Calculated properties

formula & symmetry & theory & result \\
\hline
TlYZnSe3 & Cmcm & r2SCAN+rVV10 & first-neighbor distance r(Zn–Se) 2.43 Å; first-neighbor distance r(Y–Se) 2.86 Å; first-neighbor distance r(Tl–Se) 3.33 Å \\
Au$_2$PdSn & No. 216 & r²SCAN & first-neighbor distance r(Au–Pd) 2.86 Å; first-neighbor distance r(Au–Sn) 2.86 Å \\
CaNi6Ge4 & P-6m2 & r²SCAN & first-neighbor distance r(Ni–Ge) 2.34 Å; first-neighbor distance r(Ca–Ge) 2.92 Å \\
RhPtZnGa & No. 47 & r²SCAN & first-neighbor distance r(Pt–Zn) 2.62 Å; first-neighbor distance r(Rh–Ga) 2.62 Å \\
Hf$_{15}$Zr & No. 187 & r²SCAN & shortest Hf–Hf bond length 3.12 Å; first-neighbor distance r(Hf–Zr) 3.14 Å \\
Zr$_6$VGa$_2$ & No. 189 & r²SCAN & first-neighbor distance r(Zr–V) 2.70 Å; first-neighbor distance r(Zr–Ga) 2.82 Å \\
C$_{14}$H$_{20}$N$_2$O$_{10}$ & No. 2 & r2SCAN+rVV10 & first-neighbor distance r(H–O) 0.97 Å; first-neighbor distance r(C–H) 1.08 Å; first-neighbor distance r(C–O) 1.23 Å; first-neighbor distance r(C–N) 1.39 Å \\
Cu$_3$V$_4$Se$_8$ & No. 8 & r²SCAN & first-neighbor distance r(Cu–Se) 2.32 Å; first-neighbor distance r(V–Se) 2.45 Å \\
BaBiSb & No. 156 & r2SCAN+rVV10 & first-neighbor distance r(Bi–Sb) 3.05 Å; first-neighbor distance r(Ba–Sb) 3.67 Å \\
HgSiSe$_2$ & No. 140 & r2SCAN+rVV10 & first-neighbor distance r(Si–Se) 2.29 Å; shortest Hg–Hg bond length 2.89 Å \\
ScZrCo & No. 8 & r²SCAN & first-neighbor distance r(Zr–Co) 2.59 Å; first-neighbor distance r(Sc–Co) 2.60 Å \\
Mo$_2$CrRh$_9$ & No. 123 & r²SCAN & first-neighbor distance r(Mo–Rh) 2.64 Å; shortest Rh–Rh bond length 2.69 Å; first-neighbor distance r(Cr–Rh) 2.70 Å \\
Tl$_9$AmSe$_6$ & No. 87 & r2SCAN+rVV10 & first-neighbor distance r(Am–Se) 2.89 Å; first-neighbor distance r(Tl–Se) 3.01 Å \\
TmPt$_2$B & No. 180 & r²SCAN & first-neighbor distance r(Pt–B) 2.07 Å; first-neighbor distance r(Tm–B) 2.95 Å \\
CsRe(H$_3$PO$_4$)(HPO$_4$)$_2$ & No. 2 & r²SCAN & first-neighbor distance r(H–O) 0.99 Å; first-neighbor distance r(P–O) 1.50 Å; first-neighbor distance r(Re–O) 2.01 Å; first-neighbor distance r(Cs–O) 3.10 Å \\
CeCs$_2$Cl$_6$ & Fm-3m & r2SCAN+rVV10 & first-neighbor distance r(Ce–Cl) 2.62 Å; first-neighbor distance r(Cs–Cl) 3.71 Å \\
Rb$_3$Ba$_2$NpSe$_6$ & No. 12 & r2SCAN+rVV10 & first-neighbor distance r(Np–Se) 2.78 Å; first-neighbor distance r(Ba–Se) 3.24 Å; first-neighbor distance r(Rb–Se) 3.38 Å \\
BaB$_4$Se$_7$ & No. 31 & r²SCAN & first-neighbor distance r(B–Se) 2.03 Å; first-neighbor distance r(Ba–Se) 3.37 Å \\
Pd$_4$Cu$_4$Ag & No. 2 & r²SCAN & shortest Cu–Cu bond length 2.56 Å; first-neighbor distance r(Pd–Cu) 2.60 Å; first-neighbor distance r(Pd–Ag) 2.69 Å \\
La$_3$GdO & No. 221 & r2SCAN+rVV10 & first-neighbor distance r(La–O) 2.59 Å; first-neighbor distance r(La–Gd) 3.66 Å \\
V$_6$WRu$_5$ & No. 65 & r²SCAN & first-neighbor distance r(V–Ru) 2.59 Å; first-neighbor distance r(V–W) 2.59 Å \\
Ca$_3$Ag$_4$ & No. 148 & r²SCAN & shortest Ag–Ag bond length 2.95 Å; first-neighbor distance r(Ca–Ag) 2.97 Å \\
Sr$_3$Hg$_2$ & No. 127 & r²SCAN & first-neighbor distance r(Sr–Hg) 3.44 Å \\
Cs$_2$NaCoO$_4$ & No. 11 & r2SCAN+U & first-neighbor distance r(Co–O) 1.68 Å; first-neighbor distance r(Na–O) 2.30 Å; first-neighbor distance r(Cs–O) 3.03 Å \\
MoNi4Ru & C2/m & r²SCAN & first-neighbor distance r(Ni–Ru) 2.51 Å; first-neighbor distance r(Mo–Ni) 2.52 Å \\
Cu2SbBr6 & C2/m & r2SCAN+U+rVV10 & first-neighbor distance r(Cu–Br) 2.37 Å; first-neighbor distance r(Sb–Br) 2.78 Å \\
La6As3P2Se & C2/m & r2SCAN+rVV10 & first-neighbor distance r(La–P) 3.01 Å; first-neighbor distance r(La–As) 3.02 Å; first-neighbor distance r(La–Se) 3.10 Å \\
Zr$_3$Ti$_3$Ge$_2$Si & No. 189 & r²SCAN & first-neighbor distance r(Ti–Si) 2.54 Å; first-neighbor distance r(Ti–Ge) 2.73 Å; first-neighbor distance r(Zr–Si) 2.85 Å \\
Ti$_5$Rh$_3$ & No. 123 & r²SCAN & first-neighbor distance r(Ti–Rh) 2.64 Å \\
Hf$_4$PdCu & No. 123 & r²SCAN & first-neighbor distance r(Hf–Cu) 2.84 Å; first-neighbor distance r(Hf–Pd) 2.88 Å \\
SrMg6Si2 & P4/mmm & r²SCAN & shortest Si–Si bond length 2.47 Å; first-neighbor distance r(Mg–Si) 2.74 Å; shortest Mg–Mg bond length 3.14 Å; first-neighbor distance r(Sr–Si) 3.38 Å \\
BaTiSeS2 & P4/mmm & r²SCAN & first-neighbor distance r(Ti–S) 2.40 Å; first-neighbor distance r(Ti–Se) 2.55 Å; first-neighbor distance r(Ba–Se) 3.40 Å \\